Calculated properties

Task: estimate the r2SCAN result for a vacancy of O next to interstitial H in monoclinic ZrO2 in P21/c (charge +1, at a 3-fold site of O, C1 symmetry) (remark: the H fills the vacancy).
Answer: average distance between the defect H atom and 3 neighboring Zr atoms 2.171 Å and total spin magnetic moment 0 μB

Q: What does r²SCAN with HSE06 band edges give for a phosphorus-on-hafnium substitution (PHf) in ordered Hf0.5Zr0.5O2 in P21 (an ordered alloy) (remark: this method missed its lab check on levels)?
A: The zero-phonon line for hole capture in charge state -1 is 2.97 eV, the relaxation energy for hole capture in charge state -1 is 1.24 eV, the mean energy of the phonons coupled to hole capture by a centre of charge -1 is 72 meV, the lower-bound Huang-Rhys factor for capture of a hole by the defect with charge -1 is 17.3, the classical barrier for nonradiative hole capture in charge state -1 is 0.60 eV and the emission FWHM at 300 K for hole capture in charge state -1 is 0.75 eV.

Task: estimate the r2SCAN result for a Ga atom (bonded to 4 O; 3.05 Å from the defect) at an O vacancy holding one H (charge +1; as H on metal; the missing O was bonded to 3 Ga and 1 Zn; nearest metals Ga at 2.1 Å, Zn at 2.2 Å, Ga at 2.4 Å, Ga at 2.5 Å and Ga at 3.1 Å) in InGaZnO4 (amorphous, low density, 5.53 g/cm³) (remark: such values missed their lab check; a learned potential made the glass; the structure isn't a minimum in HSE06).
Answer: ⁷¹Ga C_Q 14.5 MHz and asymmetry η_Q of the quadrupole coupling tensor 0.49

Task: estimate the HSE06 result for molybdenum in an interstitial position (Mo_{i}) in cubic boron nitride (remark: a lower state may be missing; not converged with the cell's size; this method missed its lab check on levels).
Answer: emission FWHM at 300 K for electron capture in charge state +1 0.64 eV

Q: What does r²SCAN+rVV10 give for a top In atom (originally bonded to 3 O and 3 F) carrying 3 H (the surface has 3 F fewer) on bixbyite-structure In2O3(111) fluorinated to 3.4 F per nm² (1.78 nm² cell) (remark: a state may be metastable)?
A: The atoms-in-molecules (AIM) Bader charge of In is 1.71 e, the total Bader charge of the ligands is -1.38 e, the outward relaxation of the In atom is 0.12 Å, the smallest bond length linking the indium atom to the surface is 2.14 Å and the N_b(In–surface), remaining is 3.

Task: estimate the harmonic transition-state theory on RPBE//rev-vdW-DF2 result for the dissociation of adsorbed CNH2 to adsorbed CNH and H on Sc/Si-terminated ScSi(010) (unit cell with c < a < b).
Answer: log10(k_rev/s⁻¹) at 300 °C, per site at unit coverages -0.3

Q: What does r2SCAN give for the complex formed by oxygen in an interstitial position and a germanium substitutional (O_{i}–Ge_{Si}) in Si (silicon) (charge 0) (remark: such values missed their lab check; one k-point can split like atoms by about 0.3 eV; the frozen core may make Si's shifts 10 to 20% too large)?
A: The Si 2p initial-state CLS (binding-energy scale, perfect-crystal reference) of one atom at a distance of 1.2 Å from the defect centre is 0.31 eV, the Si 2p initial-state CLS (binding-energy scale, perfect-crystal reference) of one atom at a distance of 2.8 Å from the defect centre is 0.26 eV, the Si 2p initial-state CLS (binding-energy scale, perfect-crystal reference) of one atom at a distance of 3.0 Å from the defect centre is 0.10 eV, the Si 2p binding energy shift from the defect-free crystal in the initial-state approximation, for one atom 3.1 Å from the defect centre (lower value of 2 site types at this distance) is -0.20 eV, the initial-state Si 2p core-level shift (CLS, binding-energy scale) from pristine bulk for one atom in the shell 3.1 Å from the defect center, higher in value of the shell's 2 site classes is 0.10 eV and the Si 2p initial-state CLS (binding-energy scale, perfect-crystal reference) of one atom at a distance of 3.2 Å from the defect centre is -0.20 eV.

Q: What does HSE06 on r²SCAN+rVV10 geometries give for an antiparallel bilayer of CdI2-type CaCl2 on InSe in AbbA CbA stacking (sites lettered from the bottom, anions in capitals, strained to a common lattice) (remark: not checked against measurements)?
A: The calculated band-gap energy is 2.32 eV.

Q: What does transition-state theory on r²SCAN+rVV10 give for the reaction F* + HfCp(NMe2)3 → NMe2* + Hf(C5H5)F(NMe2)2 (HfCp(NMe2)3 = (cyclopentadienyl)tris(dimethylamido)hafnium) on amorphous SiO2 with 4.1 F per nm² (1.45 nm² cell, gas at 10 Pa) (remark: this method missed its lab check on sticking probabilities; a higher saddle may lie on the way; a lower path may exist; one patch of a glass that a learned potential made; the slab has a lower form)?
A: The log10 of the rate constant of the reverse reaction in s⁻¹ at 250 °C is 6.5 and the log10 of the reactive sticking probability at 250 °C is -1.2.

Q: What does r²SCAN+rVV10 give for one Ir atom on free-standing graphene with a six-atom hole (one ring) whose 6 rim atoms are replaced by O (remark: not checked against measurements; assumes that the spin changes freely; a lower state that displaces an atom of the sheet isn't counted)?
A: The E_b for penetration through the sheet, from the most stable site is 1.90 eV.

Task: estimate the r²SCAN+rVV10 result for the reaction C5H15N2OSi* + H* → C5H16N2OSi at a full inhibitor layer of tris(dimethylamino)(methyl)silane (bound by SiMe(NMe2)3 + H* → SiC5H15N2* + C2H7N; 1.8 per nm²) on OH-terminated amorphous Al2O3 (7.2 OH nm⁻²) (1.11 nm² cell) (remark: one patch of a glass that a learned potential made; the slab has a lower form).
Answer: q_Bader of the reacting Al atom at the transition state 2.60 e and q_Bader of the reacting H atom at the transition state 0.63 e

Task: estimate the ωB97M-V/C-PCM//B3LYP-D4 result for the aqueous cleavage of the Si-N bond of Si(OH)3-NHSiH3 (a cluster model of silicon nitride) by H2O2 (keeping its O-O bond) (3 further explicit waters, etchant at 1 mol/L, associative path) (remark: this method missed its lab check; in ωB97M-V/SMD it lies below a neighboring minimum, so is no barrier from that side).
Answer: ΔG‡(TS1) vs. separated reactants (Si–O formation + H transfer, 25 °C) 92.1 kJ mol⁻¹ and TS2 free energy referenced to the free reactants (H-transfer step, T = 25 °C) 85.3 kJ mol⁻¹

Task: estimate the ωB97M-V//ωB97X-D3(BJ) result for the gas-phase dissociative ionization e⁻ + Ge(allyl)2 → Ge(allyl) + allyl⁺ + 2 e⁻ (remark: not checked against measurements).
Answer: 0 K thermochemical limit for the reaction 10.04 eV

Task: estimate the HSE06 result for nickel in an interstitial position (Ni_{i}) in 4H-silicon carbide in P63mc (in its lowest form at each charge) (remark: not checked against measurements).
Answer: change in defect formation energy at -1.5% volumetric strain under hydrostatic deformation, charge state 0 185 meV, change in defect formation energy at +1.5% volumetric strain under hydrostatic deformation, charge state 0 -176 meV, formation energy at -2% (001) biaxial strain relative to the unstrained crystal, q = 0 444 meV, formation energy at +2% (001) biaxial strain relative to the unstrained crystal, q = 0 -421 meV, change in defect formation energy at -1% strain under uniaxial stress along [100] for charge state 0, most favorable orientation 85 meV and change in defect formation energy at +1% strain under uniaxial stress along [100] for charge state 0, most favorable orientation -86 meV

Task: estimate the ωB97M-V//ωB97X-D3(BJ) result for gaseous Al(CH2SiMe3)Cl2 (name: dichloro(trimethylsilylmethyl)aluminium).
Answer: energy of the optimised, rearranged cation relative to the vertically ionised molecule -0.92 eV

Q: What does LAK with a full core hole on r²SCAN geometries give for an O atom (of a hydroxyl; neighbours Ga at 2.02 Å (which has 5 O), Zn at 2.07 Å (4 O), In at 2.48 Å (6 O); H at 0.979 Å; 0.98 Å from the defect) at interstitial H (charge +1; as a hydroxyl; nearest metals Ga at 2.5 Å, Zn at 2.6 Å, In at 2.8 Å, In at 2.8 Å and In at 3.0 Å) in a-InGaZnO (In:Ga:Zn = 2:2:1) (remark: such values missed their lab check; a learned potential made the glass)?
A: The change in oxygen K-edge X-ray absorption onset energy from that of the same atom without the defect is 2.14 eV and the change in oxygen K-edge X-ray absorption centroid energy from that of the same atom without the defect is 0.71 eV.

Task: estimate the r²SCAN+rVV10 result for the etch step (*Ge)2(*GeF)GeF + HF(g) → (*Ge)(*GeF)GeF2 + *GeH (HF breaking the Ge-Ge back bond) on F-Ge(100) surface (2×1, 1 F on each dimer atom) (1.28 nm² cell).
Answer: ZPE correction to the activation energy from the adsorbed state -0.13 eV, ZPE correction to the transition-state energy relative to the separated reactants -0.06 eV, ΔZPE for reactant adsorption 0.06 eV and ΔZPE_rxn (separated reactants → product) 0.00 eV

Task: estimate the harmonic transition-state theory on optB88-vdW//rev-vdW-DF2 result for dissociation of adsorbed CH3C(CH)N into CH3CCH* and N* on Si-terminated Mo3Si(110) (remark: the same calculation in rev-vdW-DF2 missed its lab check on barriers).
Answer: log10 of the forward rate constant in s⁻¹ at 200 °C -0.5, log10 of the forward rate constant in s⁻¹ at 300 °C 1.9, log10 of the forward rate constant in s⁻¹ at 400 °C 3.6 and log10(k_rev/s⁻¹) at 300 °C, per site at unit coverages 7.5

Q: What does optB88-vdW//rev-vdW-DF2 give for CoO(EtCp) adsorbed on Co(0001) (remark: the same calculation in rev-vdW-DF2 missed its lab check)?
A: The formation energy referenced to solid Co and gas-phase CH4, H2O and H2 is 5.53 eV.

Task: estimate the HSE06 ΔSCF result for a Ga atom (bonded to 1 H at 1.83 Å and 4 N at 1.99 to 2.04 Å; bonded to the added H; 6.1 Å into the Al0.25Ga0.75N from the interface at the N face (000-1) of GaN) at interstitial H (charge -1; 5.4 Å into the Al0.25Ga0.75N from the interface at the N face (000-1) of GaN) in a stack of pseudomorphic Al0.25Ga0.75N on GaN(0001) (remark: atoms' shifts narrowly missed their lab check; one small model of the interface; the alloy is an ordered stand-in; includes this model's interface dipole).
Answer: Ga 2p core-level shift relative to the mean binding energy inside defect-free GaN -0.61 eV

Q: What does scalar-relativistic Hartree-Fock give for a single gas-phase pair of neutral Ge and Ir atoms (lowest electronic state found, head-on collision, by centre-of-mass energy) (remark: not checked against measurements)?
A: The minimum internuclear distance at a collision energy of 1000 eV is 0.671 Å and the minimum internuclear distance at a collision energy of 3000 eV is 0.4967 Å.

Task: estimate the PBE0-D3(BJ)//ωB97X-D3(BJ) result for the reactant complex of the gas-phase reaction Hf(CH3O)(MeCp)2(CH3) + SiH3NHSiH3 → Hf(N(SiH3)2)(CH3O)(MeCp)2 + CH4 (singlet; second reactant: a molecular model of an imide bridge; surface modeled: silicon nitride) (remark: not checked against measurements).
Answer: ΔH_298 with respect to the isolated reactants -33.3 kJ mol⁻¹

Task: estimate the optB88-vdW//r²SCAN+rVV10 result for tetrakis(dimethylamido)hafnium adsorbed on a full inhibitor layer of aniline (bound by aniline + OH* → C6H6N* + H2O; 2.7 per nm²), less one molecule per cell, on a-MoO3 with 4.1 OH/nm² (Mo native oxide model) (1.46 nm² cell) (remark: not checked against measurements; one patch of a glass that a learned potential made).
Answer: E_ads of the molecule (negative = bound) -1.94 eV

Task: estimate the rev-vdW-DF2 result for the decomposition of surface-bound MoF2 to surface-bound MoF and F on Mo(110) with 6.2 coadsorbed O atoms per nm² (1.12 nm² cell) (remark: this method puts whole depositions too far uphill; the layer rearranges into a higher form than its reference, and a lower one may exist).
Answer: energy change of the surface reaction, each species adsorbed on its own 0.03 eV

Q: What does RPBE//rev-vdW-DF2 give for C2 adsorbed on Si-terminated CoSi2(111) (remark: the same calculation in rev-vdW-DF2 missed its lab check)?
A: The formation energy relative to CH4(g) and H2(g) is 4.62 eV.

Q: What does ωB97M-V//ωB97X-D3(BJ) give for the AsF2 + H channel of gas-phase AsHF2 dissociation (remark: not checked against measurements)?
A: The dissociation energy at 0 K is 2.82 eV.

Task: estimate the r2SCAN result for a Zn atom (bonded to 5 O; to 4 O without the defect; 3.55 Å from the defect) at an O vacancy (charge 0; the missing O was bonded to 4 Zn; nearest metals Zn at 1.7 Å, Zn at 1.9 Å, Zn at 2.1 Å, Zn at 2.8 Å and Zn at 2.9 Å) in amorphous In-Zn oxide (In:Zn = 1:5) (remark: such values missed their lab check; a learned potential made the glass; it may ionize in a larger cell).
Answer: ⁶⁷Zn C_Q 17.0 MHz and asymmetry η_Q of the quadrupole coupling tensor 0.76

Q: What does ωB97M-V//ωB97X-D3(BJ) give for the gas-phase dissociative ionization e⁻ + SbH2(SMe) → SbH(SMe)⁺ + H + 2 e⁻ (remark: not checked against measurements)?
A: The 0 K thermochemical limit for the reaction is 10.10 eV.

Task: estimate the scalar-relativistic ωB97M-V result for a single gas-phase pair of neutral Na and Cr atoms (lowest electronic state found, relative to the separate atoms) (remark: not checked against measurements).
Answer: interaction energy at a separation of 1.6 Å 4.750 eV, interaction energy at a separation of 1.8 Å 2.053 eV, interaction energy at a separation of 2 Å 0.637 eV, interaction energy at a separation of 2.2 Å -0.156 eV, interaction energy at a separation of 2.4 Å -0.589 eV and interaction energy at a separation of 2.6 Å -0.792 eV

Task: estimate the r²SCAN ΔSCF on r²SCAN+rVV10 geometries result for an S atom (in ClOS; bonded to O and Cl) of reacted SOCl2 (split into ClOS (on Si) and Cl (on Ge)) on Si0.5Ge0.5(100)-(2×1), with one H on each dimer atom (coverage 0.82 per nm²) (remark: not checked against measurements; one random arrangement of the alloy; other products may be lower).
Answer: initial-state part of the S 2p3/2 shift (relative to S bonded to O and 2 Cl in gaseous SOCl2) -3.01 eV

Q: What does rev-vdW-DF2 give for an antiparallel bilayer of WS2 in AbA CbC stacking (sites lettered from the bottom, anions in capitals) (remark: not checked against measurements)?
A: The interlayer C-mode frequency (rigid-layer approximation) is 13.0 cm-1 and the interlayer breathing mode frequency in the rigid-layer approximation is 27.5 cm-1.

Q: What does PBEsol on r²SCAN geometries give for substitutional rhodium on an nickel site in a-Ni55W45 (mean over sites) (remark: not checked against measurements; a learned potential made the glass; some hops end in hardly any well; sites were chosen for an easy hop of the host's atom)?
A: The barrier to jump into a neighbouring Ni vacancy is 0.75 eV.